## Si2CGe [P3m1], neutral Si-on-C antisite (site 1 of 3), 36-atom cell
GFN1-xTB (tight binding) results
electronic density of states near the Fermi level (within about 0.4 eV): 0.161 states/eV per atom

## Mo1 Pd1 S6 Ti1 [Cm], Se incorporated on the S sublattice (Se_S) (site 4 of 6), site fraction 1/18
rev-vdW-DF2 results
electronic density of states near the Fermi level (within about 0.4 eV): 0.238 states/eV per atom

## Cu1 Ga1 S2 [Pmn2_1], Br incorporated on the S sublattice (Br_S) (next to 1 Cu and 3 Ga), site fraction 1/16
DFT-LDA results
remark: doubtful
electronic density of states near the Fermi level (within about 0.4 eV): 0.139 states/eV per atom

## AgSn2 [Fm-3m], In substituting for Sn, 1 in 16
PBE+rVV10L results
remark: doubtful
electronic density of states near the Fermi level (within about 0.4 eV): 0.485 states/eV per atom